DFT results

| compound | case | method | remark | molecular adsorption energy (negative if bound) [eV] |
|---|---|---|---|---|
| methylated amorphous SiO$_2$ with 2.8 × 10¹⁴ Si-CH$_3$/cm² and 1.4 × 10¹⁴ OH/cm² (SiOCH model) | butyltrihydroxysilane adsorbed, 1.45 nm² supercell | ωB97M-V//r2SCAN+rVV10 | not checked against measurements; one patch of a glass that a learned potential made; the slab may have a lower form | -1.17 |